crystal, case, functional, remark, result
a-InZnO (In:Zn = 5:1), "In atom (bonded to 5 O; 3.35 Å from the defect) at interstitial H (charge -1; as H on metal; nearest metals In at 1.8 Å, In at 2.1 Å, In at 2.8 Å, In at 3.1 Å and In at 3.2 Å)", r²SCAN, "such values missed their lab check, which had only other elements; a learned potential made the glass; usually not the lowest form at this charge", quadrupole coupling C_Q of ¹¹⁵In -118 MHz; field-gradient asymmetry η 0.35
N on O's site in amorphous In-Ga oxide (In:Ga = 1:5), "at an O site originally bonded to Ga at 1.86 Å, Ga at 1.89 Å, In at 2.08 Å", r²SCAN, "a learned potential made the glass; not checked against measurements, and a related check on crystals missed; a single hole may be bound too weakly; one site in one model; includes a lasting rearrangement of the glass", effective correlation energy U 1.12 eV
reaction of RuCl4 with SiH2Cl2 to form Ru(SiHCl2)Cl3 and HCl in the gas phase, -, PW6B95-D3(BJ) on a saddle from the learned potential OrbMol-v2, not checked against measurements; DFT didn't confirm this saddle; a ground state's spin is unsure, transition-state electronic energy relative to the separated reactants (triplet path) 18.3 kJ/mol
the gas-phase dissociative ionization e⁻ + Cr(CO)4(PH3) → Cr(CO)4 + PH3⁺ + 2 e⁻, -, ωB97M-V//ωB97X-D3(BJ), not checked against measurements, thermochemical threshold energy at 0 K 11.12 eV